Computed values

At the r2SCAN with semicore states level, an In atom (bonded to 5 O at 2.04 to 2.21 Å) in amorphous InGaZnO4 with a low mass density of 4.75 g cm⁻³ (sample 1, generated by quenching, no defect introduced) (remark: such values missed their lab check, which had only other elements; a learned potential made the glass) shows a quadrupole coupling C_Q of ¹¹⁵In of 309 MHz.